Task: estimate the r²SCAN result for Ti₅O₈ in C2/m, monoclinic.
Answer: E_form -3.18 eV per atom

Q: What does r²SCAN give for Be₄BN₂ in R-3m, rhombohedral?
A: The E_form is -0.65 eV per atom.

Q: What does r²SCAN give for cubic europium(II) titanate?
A: The E_form is -3.47 eV per atom.

Task: estimate the r2SCAN+rVV10 result for PdBi₂ in Fm-3m, cubic.
Answer: E_form -0.22 eV per atom

Q: What does r²SCAN give for K₃In₃Ge₁₂Si₈ in Pm-3n, cubic?
A: The E_form is -0.10 eV per atom.

Q: What does r2SCAN+D4 give for As₂Te₂Se in R-3m, rhombohedral?
A: The E_form is -0.04 eV per atom.

Task: estimate the r²SCAN result for vanadium(III) nitride in P6₃/mmc, hexagonal.
Answer: E_form -1.25 eV per atom
Measurements on VN (face centred cubic, Fm-3m) find a formation enthalpy of -218 kJ/mol.

Task: estimate the GGA-PBEsol result for GaAl2C in P3m1.
Answer: E_form -0.03 eV per atom

Q: What does r²SCAN give for Na₃GaV₂O₄ in C2/m, monoclinic?
A: The E_form is -1.90 eV per atom.

Task: estimate the r²SCAN result for RaTiO₃ in P4mm, tetragonal.
Answer: E_form -3.29 eV per atom

Q: What does r²SCAN give for GeSi₁₁C₁₂ in Pm, monoclinic?
A: The E_form is -0.24 eV per atom.

Q: What does r2SCAN+rVV10 give for K₂AgAu₂ in Immm, orthorhombic?
A: The E_form is -0.21 eV per atom.

Task: estimate the r2SCAN+rVV10 result for (O2)NbF6 in Immm.
Answer: E_form -2.22 eV per atom

Task: estimate the GGA-PBEsol result for rock-salt lutetium monotelluride.
Answer: E_form -1.11 eV per atom

Q: What does r²SCAN give for HfMn₂Si₂ in I4/mmm, tetragonal?
A: The E_form is -0.56 eV per atom.

Task: estimate the PBE0 result for LuZnF₅ in C2/c, monoclinic.
Answer: E_form -3.44 eV per atom